DFT (r2SCAN) gives an In atom (with a share of the trapped electrons; neighbours O at 2.07, 2.13, 2.27 and 2.34 Å; nearest metal In at 2.97 Å; 1.72 Å from the defect) at an O vacancy (charge 0; the missing O was bonded to 4 In; nearest metals In at 1.7 Å, In at 2.1 Å, In at 2.2 Å, In at 2.4 Å and Ga at 3.4 Å) in amorphous In-Ga-Zn-O (In:Ga:Zn = 3:1:2) (remark: such values missed their lab check, which had only other elements; a learned potential made the glass; includes a lasting rearrangement of the glass; the sign means little, as η is near 1) a quadrupole coupling C_Q of ¹¹⁵In of -294 MHz and a field-gradient asymmetry η of 0.96.
r2SCAN with semicore states predicts that an In atom (bonded to 6 O at 2.03 to 2.61 Å) in amorphous In-Ga-Zn-O (In:Ga:Zn = 3:2:1) (quenched structure 1, no defects) (remark: such values missed their lab check, which had only other elements; a learned potential made the glass) has a quadrupole coupling C_Q of ¹¹⁵In of -370 MHz.
DFT (r2SCAN) gives an In atom (bonded to 6 O; 3.89 Å from the defect) at interstitial H (charge -1; as a hydroxyl; nearest metals Zn at 2.5 Å, In at 2.8 Å, In at 2.8 Å, Ga at 3.0 Å and Ga at 3.1 Å) in amorphous In-Ga-Zn-O (In:Ga:Zn = 4:1:1) (remark: such values missed their lab check, which had only other elements; a learned potential made the glass; it may ionize in a larger cell; metals trap two of the electrons, and in HSE06 such forms are almost never as stable as charge +1) a quadrupole coupling C_Q of ¹¹⁵In of 164 MHz and a field-gradient asymmetry η of 0.77.
DFT (r2SCAN) gives an In atom (bonded to 5 O; 2.81 Å from the defect) at interstitial H (charge +1; as a hydroxyl; nearest metals In at 2.6 Å, In at 2.8 Å, In at 2.9 Å, In at 3.0 Å and Ga at 3.1 Å) in amorphous In-Ga-Zn-O (In:Ga:Zn = 2:2:1) (remark: such values missed their lab check, which had only other elements; a learned potential made the glass) a quadrupole coupling C_Q of ¹¹⁵In of 160 MHz and a field-gradient asymmetry η of 0.51.
HSE06 on r2SCAN geometries gives an In atom (bonded to 6 O; 3.43 Å from the defect) at interstitial H (charge -1; as H on metal; nearest metals Ga at 1.8 Å, In at 2.0 Å, Zn at 2.3 Å, Ga at 2.9 Å and In at 3.2 Å) in amorphous InGaZnO4 (remark: such values missed their lab check, which had only other elements; a learned potential made the glass; usually not the lowest form at this charge; includes a lasting rearrangement of the glass) a quadrupole coupling C_Q of ¹¹⁵In of 123 MHz.
DFT (r2SCAN) gives an In atom (bonded to 5 O at 2.03 to 2.21 Å) in amorphous In-Ga-O with In:Ga = 1:1 (quenched structure 1, no defects) (remark: such values missed their lab check, which had only other elements; a learned potential made the glass) a quadrupole coupling C_Q of ¹¹⁵In of 263 MHz and a field-gradient asymmetry η of 0.81.
DFT (r2SCAN) predicts that an In atom (neighbours O at 2.12, 2.13, 2.19, 2.31 and 2.59 Å; H at 1.82 Å; nearest metal In at 3.19 Å; 1.82 Å from the defect) at an O vacancy holding two H (charge 0; as two H on metals; the missing O was bonded to 4 In; nearest metals In at 2.1 Å, In at 2.2 Å, In at 2.7 Å, In at 3.0 Å and In at 3.5 Å) in amorphous In-Zn-O with In:Zn = 2:1 (remark: such values missed their lab check, which had only other elements; a learned potential made the glass; the structure isn't a minimum in HSE06) has a quadrupole coupling C_Q of ¹¹⁵In of 396 MHz and a field-gradient asymmetry η of 0.30.
DFT (r2SCAN) gives an In atom (bonded to 6 O; 3.06 Å from the defect) at interstitial H (charge -1; as H on metal; nearest metals In at 1.8 Å, In at 2.1 Å, In at 3.1 Å, In at 3.5 Å and In at 3.7 Å) in amorphous In-Ga-O with In:Ga = 3:1 (remark: such values missed their lab check, which had only other elements; a learned potential made the glass; usually not the lowest form at this charge) a quadrupole coupling C_Q of ¹¹⁵In of 159 MHz and a field-gradient asymmetry η of 0.57.